Computed values

Within PBEsol on r2SCAN+rVV10 geometries, a Pca2_1 ZrO$_{2}$ (111) slab in vacuum (5 cation layers) (polar axis c, with 1 × (3 O replaced by 2 N) on each face per 46 Å² cell) (remark: not checked against measurements) is found to have a bulk energy of the parent phase with respect to monoclinic P21/c bulk of 52.3 meV per cation.

Within r2SCAN on r2SCAN+rVV10 geometries, a Pca2_1 HfO$_{2}$ (111) slab in vacuum (5 cation layers) (polar axis c, with 2 × (OH⁻ added on the positive face and H⁺ added on the negative face) per 45 Å² cell) (remark: not checked against measurements) is found to have a bulk energy of the parent phase with respect to monoclinic P21/c bulk of 61.7 meV per cation.

a free-standing (011) film of 3 cation layers cut from antipolar orthorhombic (Pbca) Hf0.5Zr0.5O2 (indexed on a 10.0 × 5.2 × 5.1 Å cell, Hf and Zr in alternate planes, bare) was studied in one-shot HSE06 on r2SCAN+rVV10 orbitals and geometries (remark: not checked against measurements), where its bulk energy of the parent phase with respect to monoclinic P21/c bulk equals 54.8 meV per cation.